First-principles data

With r2SCAN meta-GGA, we obtain for triclinic SnGe₇Si₄ (space group P1) (biaxially strained by -0.8% in the (001) plane) (remark: without LO-TO splitting) a highest optical phonon frequency at Γ of 473 1/cm. With r2SCAN meta-GGA, we obtain for Pb2Zn2S3Te (space group R3m) (remark: without LO-TO splitting) a highest optical phonon frequency at Γ of 303 1/cm. Calculations on tetragonal Ba-Pt-Sn compound BaPtSn₃ (space group I4mm) with r2SCAN meta-GGA (remark: without LO-TO splitting) yield a highest optical phonon frequency at Γ of 167 1/cm. Calculations on CdPbO3 (space group R-3) with DFT-LDA (remark: without LO-TO splitting) yield a highest optical phonon frequency at Γ of 544 1/cm. With Stillinger-Weber (force field), we obtain for monoclinic Cd₂Hg₃STe₄ (space group Cm) (under uniaxial strain of -2.4% in the [010] direction) (remark: without LO-TO splitting) a highest optical phonon frequency at Γ of 332 1/cm. With SevenNet-l3i5 (machine-learned potential), we obtain for cubic W-Mo compound WMo₂ (space group Fd3̄m) (remark: without LO-TO splitting) a highest optical phonon frequency at Γ of 310 1/cm. Calculations on TiCu2Al (space group Fm-3m) (+0.8% biaxial strain in the (001) plane) with EAM (force field) (remark: without LO-TO splitting) yield a highest optical phonon frequency at Γ of 250 1/cm. Calculations on cubic Ca-Sr-Ag-Ga compound CaSrAgGa (space group F4̄3m) with PET-OMAD-S (machine-learned potential) (remark: without LO-TO splitting) yield a highest optical phonon frequency at Γ of 158 1/cm. With r2SCAN meta-GGA, we obtain for tetragonal silver zinc indium selenide (AgZn₂InSe₄) (space group I4̄2m) (biaxially strained by -1.5% in the (001) plane) (remark: without LO-TO splitting) a highest optical phonon frequency at Γ of 224 1/cm. With r2SCAN meta-GGA, we obtain for monoclinic NiP2 (space group C2/c) (remark: without LO-TO splitting) a highest optical phonon frequency at Γ of 470 1/cm. With r2SCAN+D3(BJ), we obtain for orthorhombic Au₂GeTe₃ (space group Cmc2₁) (with the lattice vectors of Au₂SiTe₃) (remark: without LO-TO splitting) a highest optical phonon frequency at Γ of 245 1/cm. Calculations on monoclinic Nb-Al compound NbAl₅ (space group Cm) with SevenNet-l3i5 (machine-learned potential) (remark: without LO-TO splitting) yield a highest optical phonon frequency at Γ of 337 1/cm. With HSE06 hybrid DFT, we obtain for monoclinic Ag-Al compound Ag₂Al (space group C2/m) (remark: without LO-TO splitting) a highest optical phonon frequency at Γ of 233 1/cm. With DFT (PBEsol), we obtain for Ti2SnGeO8 (space group Cmmm) (remark: without LO-TO splitting) a highest optical phonon frequency at Γ of 779 1/cm. With r2SCAN meta-GGA, we obtain for orthorhombic Al₅As₃Se₃ (space group Pmm2) (remark: without LO-TO splitting) a highest optical phonon frequency at Γ of 425 1/cm. With PET-OMAD-S (machine-learned potential), we obtain for Ba3MoSe6 (space group C2/m) (remark: without LO-TO splitting) a highest optical phonon frequency at Γ of 226 1/cm.